formula	symmetry	case	method	remark	result
formation of HfN* and I* from adsorbed HfNI on (100)-oriented HfN with Hf/N surface termination	-	-	optB88-vdW//rev-vdW-DF2	the same calculation in rev-vdW-DF2 missed its lab check; the program warned about an electronic state; the saddle has no imaginary mode on a rigid slab; the saddle is mainly another motion than the bond's breaking	activation barrier from the adsorbed reactant 0.44 eV
P42/nmc tetragonal ZrO₂, In on 12.5% of cation sites, compensating O vacancies on 3.12% of O sites	-	stress-free, Zr₂₈In₄O₆₂ SQS supercell, one configuration	LDA	the same calculation in r2SCAN+rVV10 missed its lab check	mean static permittivity (at fixed strain) 38.1; lowest principal static permittivity (at fixed strain) 22.1; middle principal static permittivity (at fixed strain) 42.6; highest principal static permittivity (at fixed strain) 49.7
binding of neutral C₃H₇NO₂ to [Zr(OH)₄(H₂O)₂] in water yielding [Zr(C₃H₆NO₂)(OH)₃(H₂O)] and 2 H₂O	-	ligand, in any protonation state: L-alaninate	PBE0-D3(BJ)/SMD//B3LYP-D4 with no outer waters	not checked against measurements, and ωB97M-V/SMD's mean absolute error on binding constants is 8.1 log units	log10 of the equilibrium constant at 25 °C 7.0
substitutional F on the O site in amorphous In-Ga-O (In:Ga = 1:5)	-	charge -1, as a fluoride ion, with two electrons trapped near it, with F bonded to Ga at 1.89 Å, Ga at 2.05 Å	r²SCAN	a learned potential made the glass; in a larger cell the conduction band may take its electrons	highest harmonic wavenumber of the defect's atoms, with the host held 410 cm-1; Bader charge of that F -0.78 e
amorphous In-Ga-Zn oxide (In:Ga:Zn = 4:1:1)	-	O atom (of those within 4 Å) whose 1s level changes most at an O vacancy holding one H (charge -1; with two electrons trapped on metals)	r²SCAN	such values missed their lab check; a learned potential made the glass; most sites may ionize in a larger cell; some sites aren't minima in HSE06; some sites include a lasting rearrangement of the glass; most sites are probably less stable than at charge +1	size of the quadrupole coupling C_Q of ¹⁷O (mean over 10 sites) 3.51 MHz; size of the quadrupole coupling C_Q of ¹⁷O (lowest of 10 sites) 0.97 MHz; size of the quadrupole coupling C_Q of ¹⁷O (highest of 10 sites) 5.78 MHz; scatter (1σ) of the size of the quadrupole coupling C_Q of ¹⁷O (over 10 sites) 1.51 MHz
the aqueous cleavage of the Si-O bond of Si(OH)3-OSiH3 (a cluster model of SiO2) by water	-	no further explicit waters, etchant at 1 mol/L, associative path	r2SCAN-D4/SMD//B3LYP-D4	this method missed its lab check	Gibbs energy barrier at 25 °C (largest rise from the reactants or any minimum reached first) 133.9 kJ/mol; log10 of the Eyring rate per bond in s⁻¹ (25 °C, in pure water) -10.7
Co-Al compound CoAl	Pm-3m, #221	slip by 1/2[1-11] on the (110) plane, εzz = −3% (z ∥ plane normal), enthalpy at the corresponding fixed σzz	RPBE on r2SCAN geometries	not checked against measurements	unstable stacking fault energy (also relaxed sideways) 1404 mJ/m²
reaction Ti(cyclo[CCHCHCHCH])* → Ti* + cyclo[CCHCHCHCH]* on Si-terminated C54-TiSi2(111) precovered with 2.2 Ti(Cp) per nm²	-	cell cross-section 1.82 nm^2	optB88-vdW//rev-vdW-DF2	this method puts whole depositions too far uphill; the program warned about an electronic state	reaction energy (each species adsorbed separately) 1.68 eV